The ligand transfer F* + CCl4 → Cl* + CFCl3, which hands Cl to the added Al atom (originally bonded to 5 F) on α-AlF3(01-12) with one added AlF3 unit (1.92 nm² cell) was studied in RPBE//r2SCAN+rVV10 (remark: not checked against measurements), where its binding energy of the reactant on the surface before reaction (negative if bound) equals 0.44 eV, its reaction energy from the separated reactants to the separated products equals 0.08 eV and its reaction energy before product desorption, relative to the separated reactants equals 1.23 eV.

Within rev-vdW-DF2//r2SCAN+rVV10, the etch step (*Si)3SiCl + HF(g) → (*Si)2SiClF + *SiH (HF breaking the Si-Si back bond) on Si(111):H (1 H per top Si) (1.15 nm² surface cell) (remark: not checked against measurements) is found to have an initial-state adsorption energy Ead (negative for binding) of -0.22 eV.

Within r2SCAN+rVV10, the reaction O-H* + Ti(OEt)4 → O-Ti(OEt)3* + EtOH (first ligand exchange) on hydroxylated α-cristobalite SiO2(101) (single silanols, 4.9 OH/nm²) (1.63 nm² supercell) (remark: not checked against measurements) is found to have a reactant Ead (negative for exothermic adsorption) of -1.49 eV, a reaction energy from separated reactants to separated products of -0.96 eV, an E(separated products) − E(separated reactants) at the best site found of -1.12 eV, a ΔE (separated reactants → adsorbed products, before desorption) of -1.76 eV and a ΔE for desorption of the volatile product of 0.80 eV.

Within rev-vdW-DF2//r2SCAN+rVV10, the ligand transfer F* + GaCl3 → Cl* + GaFCl2, which hands Cl to a top In atom (originally bonded to 6 F) on InF3 surface with (01-12) orientation (1.17 nm² surface cell) (remark: not checked against measurements) is found to have a binding energy of the reactant on the surface before reaction (negative if bound) of -1.47 eV, a reaction energy from the separated reactants to the separated products of -0.01 eV, a reaction energy before product desorption, relative to the separated reactants of -0.81 eV and a desorption energy of the gaseous reaction product of 0.81 eV.

The etch step *ZrF + HF(g) → *ZrF-F + H (on 1 O), where F is shared with Zr (HF splitting its H-F bond; once the site has reacted with 1 HF) on adsorbate-free monoclinic ZrO2(001) (1.07 nm² surface cell) was studied in rev-vdW-DF2//r2SCAN+rVV10 (remark: not checked against measurements; the surface is metastable, as it has a lower form), where its initial-state adsorption energy Ead (negative for binding) equals -0.72 eV and its ΔE_rxn from isolated reactants to product equals -2.27 eV.

The ligand transfer F* + GeCl4 → Cl* + GeFCl3, which hands Cl to a top Hf atom (originally bonded to 5 F and 1 O) on am-HfO2 with 6.7 F per nm² of surface (1.19 nm² surface cell) was studied in rev-vdW-DF2//r2SCAN+rVV10 (remark: not checked against measurements; one patch of a glass that a learned potential made; the surface is metastable, as it has a lower form), where its binding energy of the reactant on the surface before reaction (negative if bound) equals -0.56 eV, its reaction energy from the separated reactants to the separated products equals 0.38 eV, its reaction energy before product desorption, relative to the separated reactants equals -0.05 eV and its desorption energy of the gaseous reaction product equals 0.43 eV.

Within HSE06-D3(BJ)//r2SCAN+rVV10 with a ωB97M-V cluster correction, the reaction CH3(g) + H* → CH4(g) (abstraction by a radical) at a surface Ge atom on hydrogen-covered germanium (110) surface (1.36 nm² surface cell) (remark: not checked against measurements) is found to have a pre-reaction adsorption energy, negative when bound of -0.12 eV, a reaction energy from separated reactants to separated products of -1.61 eV, a reaction energy ΔE, separated reactants → adsorbed products (before desorption) of -1.72 eV and an energy cost of desorbing the gaseous product from the surface of 0.11 eV.

Within r2SCAN+rVV10, the reaction O-H* + TiCl4 → O-TiCl3* + HCl (first ligand exchange) on hydroxylated α-Al2O3(1-102) surface with 4.1 nm⁻² terminal and 4.1 nm⁻² bridging OH (1.22 nm² supercell) (remark: not checked against measurements) is found to have a reactant Ead (negative for exothermic adsorption) of -1.69 eV.

The reaction O-H* + ZnMe2 → O-ZnMe* + CH4 (first ligand exchange) on amorphous InGaZnO4 with a surface OH density of 6.9 nm⁻² (1.16 nm² supercell) was studied in r2SCAN+rVV10 (remark: not checked against measurements; one patch of a glass that a learned potential made), where its reactant Ead (negative for exothermic adsorption) equals -1.03 eV, its reaction energy from separated reactants to separated products equals -1.26 eV, its E(separated products) − E(separated reactants) at the best site found equals -1.49 eV, its ΔE (separated reactants → adsorbed products, before desorption) equals -1.52 eV and its ΔE for desorption of the volatile product equals 0.26 eV.

Within r2SCAN+rVV10, the reaction AsH2C(CH3)3(g) + Cl* → AsHC(CH3)3* + HCl(g) (exchange with a surface group; the molecule's H atom bonds to the surface group's Cl atom, and the rest of the molecule stays on the surface) at a surface Ga atom on otherwise clean α phase of the c(4×4) reconstruction of GaAs(001) (H on a neighbouring As, middle dimer of its block, 1.28 nm² cell) (remark: not checked against measurements) is found to have a pre-reaction adsorption energy, negative when bound of -1.11 eV and a reaction energy from separated reactants to separated products of 0.29 eV.

The ligand transfer F* + TiCl4 → Cl* + TiFCl3, which hands Cl to a top Sc atom (originally bonded to 5 F; already with 2 Cl in place of as many F) on fivefold-coordinated site on ScF3(100) (1.62 nm² surface cell) was studied in rev-vdW-DF2//r2SCAN+rVV10 (remark: not checked against measurements), where its binding energy of the reactant on the surface before reaction (negative if bound) equals -0.93 eV.

Within rev-vdW-DF2//r2SCAN+rVV10, the etch step *NH + HF(g) → F (on 1 Zr) + *NH-H (HF splitting its H-F bond; once the site has reacted with 1 HF) on clean ZrN(100) slab (1.36 nm² surface cell) (remark: not checked against measurements) is found to have a binding energy of the reactant on the surface before reaction (negative if bound) of -1.19 eV and a reaction energy referenced to the separated reactants of -1.88 eV.

Within ωB97M-V//r2SCAN+rVV10, the reaction AsH3(g) + Cl* → AsH2* + HCl(g) (exchange with a surface group; the molecule's H atom bonds to the surface group's Cl atom, and the rest of the molecule stays on the surface) at a surface Al atom on otherwise clean AlSb(110) surface (Sb-H at a neighbouring site, 1.61 nm² periodic surface cell) (remark: not checked against measurements) is found to have a pre-reaction adsorption energy, negative when bound of -0.99 eV and a reaction energy from separated reactants to separated products of 1.27 eV.

The reaction TiCl4 → TiCl3* + Cl* (dissociative adsorption) on bare InP(110) (1.47 nm² cell) was studied in RPBE//r2SCAN+rVV10 (remark: not checked against measurements), where its pre-reaction adsorption energy, negative when bound equals 0.17 eV and its energy of reaction, from isolated reactants to product equals 0.05 eV.

Within HSE06-D3(BJ)//r2SCAN+rVV10, the ligand transfer F* + HI → I* + HF, which hands I to the added Zr atom (originally bonded to 6 F) on β-ZrF4(100) with one added ZrF4 unit (1.54 nm² surface cell) (remark: not checked against measurements) is found to have a binding energy of the reactant on the surface before reaction (negative if bound) of -0.39 eV, a reaction energy from the separated reactants to the separated products of 0.27 eV, a reaction energy before product desorption, relative to the separated reactants of -0.22 eV and a desorption energy of the gaseous reaction product of 0.50 eV.

Within ωB97M-V//r2SCAN+rVV10, the reaction O-H* + AlCl3 → O-AlCl2* + HCl (first ligand exchange) on hydroxylated ZnO(10-10) (wurtzite) with 3.0 terminal OH, 3.0 bridging OH and 3.0 H2O per square nanometre (1.34 nm² surface cell) (remark: not checked against measurements; other bonds change too) is found to have a pre-reaction adsorption energy, negative when bound of -2.73 eV, a reaction energy from separated reactants to separated products of -1.84 eV, a reaction energy ΔE, separated reactants → adsorbed products (before desorption) of -2.13 eV and an energy cost of desorbing the gaseous product from the surface of 0.28 eV.